| Compound | Symmetry | System | Method | Result |
|---|---|---|---|---|
| InGa2AlO6 | R3 | neutral In vacancy, 40-atom cell | PBE | M<sub>tot</sub> per cell 2.999 μB; maximum site-projected spin moment 0.418 μB |
| PdSe2 | Pa-3 | (100) surface, 9.3 Å film | PBEsol | average nearest-neighbor distance 2.451 Å; extent of the slab's atomic coordinates along the surface normal 7.705 Å; min. internuclear distance 2.387 Å |
| MoSe<sub>2</sub>TaTe<sub>2</sub> | P3m1 | - | rev-vdW-DF2 | DOS near E<sub>F</sub> (about ±0.4 eV) 0.430 states/eV per atom |
| rutile MoO2 | P42/mnm | (100) surface, 7.0 Å film | PBE | average nearest-neighbor distance 1.944 Å; extent of the slab's atomic coordinates along the surface normal 6.653 Å; min. internuclear distance 1.919 Å |